Calculated properties

[DFT (PBEsol)] Mg2IrAl3 (R-3m), neutral Mg-on-Al antisite, 24-atom cell: density of states within about 0.4 eV of the Fermi level = 0.339 states/eV per atom
[DFT (r2SCAN)] Ca2AgIn8 (No. 123), neutral missing In atom (site 2 of 3), 33 atoms per supercell: density of states within about 0.4 eV of the Fermi level = 0.407 states/eV per atom
[AM05] Ge3Si6C (No. 44), neutral missing Si atom (site 4 of 6), 50 atoms per supercell (remark: doubtful: the average over energy may be far from the value at the Fermi level itself, and can even change the other way): density of states within about 0.4 eV of the Fermi level = 0.102 states/eV per atom
[DFT (PBEsol)] Hf2V3Fe (No. 166), Ta at the Hf position, 1/8 substitution: density of states within about 0.4 eV of the Fermi level = 0.946 states/eV per atom
[hybrid DFT (HSE06)] Sn2SiGe3 (Pmm2): density of states within about 0.4 eV of the Fermi level = 0.040 states/eV per atom
[DFT (r2SCAN)] Mg4FeRh5 (No. 123), Pt at the Rh position (site 2 of 3), Pt doping level: 10%: density of states within about 0.4 eV of the Fermi level = 0.471 states/eV per atom, spin polarisation near the Fermi level = -7.80 %, net spin moment of the cell = 9.001 μB, largest spin moment on one atom = 3.423 μB
[HSEsol] Sc2PtRh7In6 (Pm) (remark: doubtful: the cells may differ in a second way, such as a distortion that only some of them made, so their differences needn't come from the stated change): density of states within about 0.4 eV of the Fermi level = 0.248 states/eV per atom
[N12] Ba4Fe3PbO12 (No. 229), La at the Ba position, 1/8 substitution: density of states within about 0.4 eV of the Fermi level = 0.373 states/eV per atom, net spin moment of the cell = 21.92 μB, largest spin moment on one atom = 2.878 μB
[WC] Cr3W4CN6 (P3m1): density of states within about 0.4 eV of the Fermi level = 0.622 states/eV per atom
[HISS] B1 HfN, Ag at the Hf position, 1/27 substitution (remark: doubtful): density of states within about 0.4 eV of the Fermi level = 0.206 states/eV per atom
[DFT (PBEsol)] Mg6Sn5Bi (No. 12): density of states within about 0.4 eV of the Fermi level = 0.419 states/eV per atom
[DFT (PBEsol)] A15 V3Au (Pm-3n), Co substituting for Au, 1 in 8: density of states within about 0.4 eV of the Fermi level = 1.372 states/eV per atom
[vdW-DF-cx] VNb2TaC4 (No. 123), W at the Nb position, 1/8 substitution (remark: doubtful: the cells may differ in a second way, such as a distortion that only some of them made, so their differences needn't come from the stated change): density of states within about 0.4 eV of the Fermi level = 0.446 states/eV per atom
[DFT (LDA)] Cu4Zn4Al (No. 139), Au at the Zn position, 1/12 substitution: density of states within about 0.4 eV of the Fermi level = 0.244 states/eV per atom
[hybrid DFT (HSE06)] Nb3Br8, W at the Nb position in a sheet, 1/9 substitution (remark: doubtful: the average over energy may be far from the value at the Fermi level itself, and can even change the other way): density of states within about 0.4 eV of the Fermi level = 0.177 states/eV per atom
[DFT (LDA)] YNiZnSi2 (No. 119): density of states within about 0.4 eV of the Fermi level = 0.252 states/eV per atom
[vdW-DF-cx] sudovikovite (PtSe2): density of states within about 0.4 eV of the Fermi level = 0.272 states/eV per atom
[DFT (PBEsol)] Ti3Nb2Ru6Al (No. 25), neutral Al antisite on the Nb site (site 2 of 2), 24 atoms per supercell: density of states within about 0.4 eV of the Fermi level = 0.281 states/eV per atom
[r2SCAN-L] L12 Pt3Ag: density of states within about 0.4 eV of the Fermi level = 0.854 states/eV per atom
[hybrid DFT (HSE06)] Mg5Zn4Al4 (No. 2), neutral missing Mg atom (4-fold site), 26 atoms per supercell: density of states within about 0.4 eV of the Fermi level = 0.332 states/eV per atom
[BLYP] SnSi8C (No. 8): density of states within about 0.4 eV of the Fermi level = 0.120 states/eV per atom
[DFT (PBEsol)] PdNiCuGa (No. 119), Sn at the Ga position, 1/8 substitution: density of states within about 0.4 eV of the Fermi level = 0.352 states/eV per atom
[DFT (r2SCAN)] ScHfPt4In2 (No. 187), neutral missing Sc atom, 32 atoms per supercell: density of states within about 0.4 eV of the Fermi level = 0.490 states/eV per atom
[r2SCAN+D4] Ca3MgN (Pm-3m), P substituting for N, 1 in 7: density of states within about 0.4 eV of the Fermi level = 0.623 states/eV per atom